{"formula": "β-dipotassium carbonate", "sg": "C2/c", "xc": "r²SCAN", "remark": "elastically unstable", "D_calc [g/cm³]": 2.47, "experimental value": "K2CO3 (P21/c): density = 2.43 g/cm³ (298 K)"}
{"formula": "Ba4YBi3O12", "sg": "Im-3m", "xc": "r²SCAN", "D_calc [g/cm³]": 7.40}
{"formula": "Ti3Cr2Ge3", "sg": "P63/mcm", "xc": "r²SCAN", "D_calc [g/cm³]": 6.40}
{"formula": "Y2Pt6B", "sg": "Fm-3m", "xc": "r²SCAN", "remark": "elastically unstable", "D_calc [g/cm³]": 15.3}
{"formula": "UAu2", "sg": "P6/mmm", "xc": "r²SCAN", "D_calc [g/cm³]": 16.7}
{"formula": "Ba6GeO2", "sg": "C2/m", "xc": "r2SCAN+rVV10", "remark": "elastically unstable", "D_calc [g/cm³]": 4.52}
{"formula": "Sr3In4Ge4", "sg": "Immm", "xc": "r²SCAN", "remark": "elastically unstable", "D_calc [g/cm³]": 5.69}
{"formula": "La2MgPd3Sb4", "sg": "P-4m2", "xc": "r²SCAN", "D_calc [g/cm³]": 7.76}
{"formula": "CsFeS2", "sg": "Immm", "xc": "r2SCAN+rVV10", "remark": "elastically unstable", "D_calc [g/cm³]": 3.71, "experimental value": "density = 3.64 g/cm³ (X-ray density, X-ray diffraction)"}
{"formula": "Nb6AlSb", "sg": "Pm-3", "xc": "r²SCAN", "D_calc [g/cm³]": 8.16}
{"formula": "TlReO2F4", "sg": "P-421m", "xc": "r2SCAN+rVV10", "D_calc [g/cm³]": 5.96}
{"formula": "La2Mg17Ru4", "sg": "I-42m", "xc": "r²SCAN", "D_calc [g/cm³]": 3.69}
{"formula": "CaInCr2O8", "sg": "I-4m2", "xc": "r2SCAN+U", "D_calc [g/cm³]": 4.14}
{"formula": "Sr2Ag4In3Sn", "sg": "P-4m2", "xc": "r²SCAN", "D_calc [g/cm³]": 6.95}
{"formula": "UAs (uranium arsenide)", "sg": "R-3m", "xc": "r²SCAN", "D_calc [g/cm³]": 10.1, "experimental value": "UAs (face-centred cubic, Fm-3m): density = 10.77 g/cm³"}
{"formula": "Co2Sc3B2N3", "sg": "I4/mmm", "xc": "r²SCAN", "D_calc [g/cm³]": 5.13}
{"formula": "CaAl2TiO6", "sg": "C2/c", "xc": "r²SCAN", "D_calc [g/cm³]": 3.17}
{"formula": "Mg2V4O9", "sg": "C2/c", "xc": "r2SCAN+U", "D_calc [g/cm³]": 4.42}
{"formula": "LaMgAu2Ga", "sg": "I-4m2", "xc": "r²SCAN", "remark": "elastically unstable", "D_calc [g/cm³]": 9.49}
{"formula": "La2Zn3Al", "sg": "Fmmm", "xc": "r²SCAN", "D_calc [g/cm³]": 5.86}
{"formula": "LaPt2GaSi", "sg": "P4/nmm", "xc": "r²SCAN", "remark": "elastically unstable", "D_calc [g/cm³]": 11}
{"formula": "TbCo6Ge6", "sg": "P6/mmm", "xc": "r²SCAN", "D_calc [g/cm³]": 9.07}
{"formula": "Ag2GeF7", "sg": "C2/c", "xc": "r²SCAN", "D_calc [g/cm³]": 4.34}